DFT results

a single Cu adatom on Ag-substituted Mo(110) (Ag in 1/4 of the top layer) was studied in RPBE (remark: the same calculation in r2SCAN+rVV10 missed its lab check on metal adatoms; the added element's arrangement is assumed), where its adsorption energy from the free atom (negative if bound) equals -2.989 eV.

a single Cu adatom on Cu(100) under 1.5% of biaxial compression was studied in r2SCAN+rVV10 (remark: this method missed its lab check on metal adatoms), where its adsorption energy from the free atom (negative if bound) equals -3.402 eV.

Within r2SCAN+rVV10, a single Cu adatom on Sn-substituted Co(0001) (Sn in 1/4 of the top layer) (remark: this method missed its lab check on metal adatoms; the added element's arrangement is assumed) is found to have an adsorption energy from the free atom (negative if bound) of -3.218 eV.

a single W adatom on W(211) was studied in r2SCAN+rVV10 (remark: this method missed its lab check on metal adatoms; the program warned about an electronic state; the slab's magnetism may be an artefact), where its adsorption energy from the free atom (negative if bound) equals -7.295 eV.

a single adsorbed Rh atom on Rh(111) surface-alloyed with Si to 25% of the top layer was studied in r2SCAN+rVV10 (remark: this method missed its lab check on metal adatoms; the slab's magnetism may be an artefact; the added element's arrangement is assumed), where its adsorption energy from the free atom (negative if bound) equals -4.913 eV.

Within DFT (PBEsol), an Re adatom on Re(0001) (remark: the same calculation in r2SCAN+rVV10 missed its lab check on metal adatoms) is found to have an adsorption energy from the free atom (negative if bound) of -6.943 eV.

a single adatom of In on a one-layer-thick MoS2 sheet was studied in HSE06+D3(BJ)//r2SCAN+rVV10 (remark: the same calculation in r2SCAN+rVV10 missed its lab check on metal adatoms; D3's coefficients switch near this geometry), where its adsorption energy from the free atom (negative if bound) equals -1.590 eV.

Within DFT (PBEsol), an In monomer on bare InAs(110) (remark: the same calculation in r2SCAN+rVV10 missed its lab check on metal adatoms) is found to have an adsorption energy from the free atom (negative if bound) of -2.116 eV.

Within RPBE, a single Al atom adsorbed on Ni(111) (remark: the same calculation in r2SCAN+rVV10 missed its lab check on metal adatoms) is found to have an adsorption energy from the free atom (negative if bound) of -3.489 eV.

a single Nb adatom on two layers of pseudomorphic Nb on Ta(110) was studied in RPBE (remark: the same calculation in r2SCAN+rVV10 missed its lab check on metal adatoms; functionals disagree on its spin; the added element's arrangement is assumed), where its adsorption energy from the free atom (negative if bound) equals -4.990 eV.

Within rev-vdW-DF2, an isolated Mo atom adsorbed on the basal plane of single-layer 1T-SnS2 (remark: the same calculation in r2SCAN+rVV10 missed its lab check on metal adatoms; functionals disagree on its spin) is found to have an adsorption energy from the free atom (negative if bound) of -4.889 eV.

Within DFT (PBEsol), an isolated Cu adatom on H-covered Si(111) (H bound 1:1 to the top-layer Si atoms) (remark: the same calculation in r2SCAN+rVV10 missed its lab check on metal adatoms; the adatom is metastable, as it's lower once it enters or rearranges the surface) is found to have an adsorption energy from the free atom (negative if bound) of -1.944 eV.

Within DFT (PBEsol), a single Cl adatom on monolayer WSe2 (remark: not checked against measurements) is found to have an adsorption energy from the free atom (negative if bound) of -1.161 eV.

an isolated W adatom on strained Ir(111) (in-plane ε_xx = ε_yy = −3%) was studied in r2SCAN+rVV10 (remark: this method missed its lab check on metal adatoms), where its adsorption energy from the free atom (negative if bound) equals -6.119 eV.

Within RPBE, an isolated Al adatom on clean β-Mo2N(001) (remark: the same calculation in r2SCAN+rVV10 missed its lab check on metal adatoms) is found to have an adsorption energy from the free atom (negative if bound) of -3.220 eV.

Within r2SCAN+rVV10, an adsorbed Cu monomer on Ti(0001) stretched biaxially by 3% (remark: this method missed its lab check on metal adatoms) is found to have an adsorption energy from the free atom (negative if bound) of -3.588 eV.

a single Rh adatom on a clean TiN(111) slab terminated by Ti was studied in r2SCAN+rVV10 (remark: this method missed its lab check on metal adatoms; the slab's magnetism may be an artefact), where its adsorption energy from the free atom (negative if bound) equals -6.167 eV.

Within RPBE, a single adatom of Mo on the Ru(0001) substrate capped with one pseudomorphic Ag layer (remark: the same calculation in r2SCAN+rVV10 missed its lab check on metal adatoms; the added element's arrangement is assumed) is found to have an adsorption energy from the free atom (negative if bound) of -1.531 eV.

Within DFT (PBEsol), a single Co atom adsorbed on Os(0001) (remark: the same calculation in r2SCAN+rVV10 missed its lab check on metal adatoms) is found to have an adsorption energy from the free atom (negative if bound) of -5.104 eV.

a single adatom of Cu on a one-layer-thick MoSe2 sheet was studied in r2SCAN+rVV10 (remark: this method missed its lab check on metal adatoms), where its adsorption energy from the free atom (negative if bound) equals -1.617 eV.